Formula  Space group  Theory  Result
Rb$_2$TlNiF$_6$  R$\bar{3}$  r2SCAN+U  sizes of spin moments (with spin-orbit coupling, Ni) 1.70 μB
RbTl$_2$ZrI$_8$  P$\bar{1}$  r2SCAN+rVV10  states at Fermi level with spin-orbit coupling 0.04 per eV per atom